Calculated properties

transition-state theory on r²SCAN+rVV10 predicts that HfI4 adsorbed on a full inhibitor layer of butylphosphonic acid (bound by BuPO3H2 + OH* → PC4H10O3* + H2O; 3.4 per nm²) on amorphous SiO₂ film surface with an areal OH density of 4.1/nm² (10 Pa gas pressure, 1.45 nm² cell) (remark: not checked against measurements; one patch of a glass that a learned potential made; the slab has a lower form; with estimated vibrations) has a log10(θ) at adsorption-desorption equilibrium for the intact molecule, 250 °C, reactions ignored of 0.0.